Calculated properties

r2SCAN predicts that S diffusion along the coincidence interface of Cu(001) with TiN(001) (13:9 supercell match, relative rotation 33.7°, with the strain (1.5% and 1.5%) applied to TiN) (remark: this method missed its lab check; an idealized interface) has an Em of the substitutional S–Cu vacancy pair along [110] of 0.91 eV, an Em of the substitutional S–Cu vacancy pair along [-110] of 0.91 eV, a migration energy of the S interstitial or interstitialcy along [110] of 1.37 eV and a migration energy of the S interstitial or interstitialcy along [-110] of 1.37 eV.
r2SCAN predicts that grain-boundary diffusion of S in the fcc Cu Σ5 (001) twist boundary (remark: this method missed its lab check) has an Em of the substitutional S–Cu vacancy pair along [-130] of 0.53 eV.
r2SCAN gives S diffusion along the coincidence interface of Cu(111) with Al-terminated wurtzite AlN(0001) (13:9 supercell match, relative rotation 13.9°, with the strain (-2.2% and -2.2%) applied to AlN) (remark: this method missed its lab check; an idealized interface) an Em of the substitutional S–Cu vacancy pair along [-101] of 1.24 eV, an Em of the substitutional S–Cu vacancy pair along [1-21] of 1.24 eV, a migration energy of the S interstitial or interstitialcy along [-101] of 0.53 eV and a migration energy of the S interstitial or interstitialcy along [1-21] of 0.53 eV.